Nb2AuAl3 (R-3m) by HSE06 => Hill-averaged shear modulus G_H 115.8 GPa, Young's modulus (Voigt–Reuss–Hill average) 282.3 GPa, elastic tensor component C11 308.0 GPa, elastic tensor component C12 79.77 GPa, elastic tensor component C13 93.87 GPa, elastic tensor component C33 361.5 GPa
CsMnO2 (Fd-3m) by MACE-MPA-0 (machine-learned potential) => Hill-averaged shear modulus G_H 12.10 GPa, Young's modulus (Voigt–Reuss–Hill average) 34.08 GPa, elastic tensor component C11 65.94 GPa, elastic tensor component C12 59.82 GPa, elastic tensor component C44 27.37 GPa, Poisson's ratio (Voigt–Reuss–Hill average) 0.408